Calculated properties

formula	symmetry	case	method	remark	result
Al5CuRu4	-	(110) surface slab, ~9 Å thick ({310} of the parent cubic lattice), outermost Ru replaced by Ni	DFT-HSE06	-	theoretical band gap 0.00 eV
Cu4GeSe8SnZn2	Amm2	-	LAK	doubtful: the gap is so narrow that the bands may be inverted	mean electron mass 0.07 m_e
Pt2Sc3	-	(10-10) surface slab, ~12 Å thick	DFT-r2SCAN	-	work function 3.80 eV
Pt4SSe5Te2	P1	-	r2SCAN+D3(BJ)	-	density of states within about 0.4 eV of the Fermi level 0.255 states/eV per atom; energy of mixing from Pt2Se3Te and Pt2S3Te in the Cm structure 5.697 meV/atom
AlTi2Zn	P4/mmm	neutral C interstitial, 32 atoms/cell	DFT-HSE06	-	density of states within about 0.4 eV of the Fermi level 0.612 states/eV per atom
Ta3WMo4Ru4Pt4	Immm	-	DFT-PBEsol	-	longitudinal speed of sound in a polycrystal 5.596 km/s; transverse speed of sound in a polycrystal 3.081 km/s; elastic Debye temperature 414.7 K
Hf4ZrSe5Te5	P3m1	neutral Hf vacancy (site 2 of 4), 45-atom cell, from the pure elements	rev-vdW-DF2	-	defect formation energy 4.41 eV
RhYZn	P-62m	(10-10) surface plane, thickness t = 12.2 Å	MS-PBEl	-	theoretical band gap 0.00 eV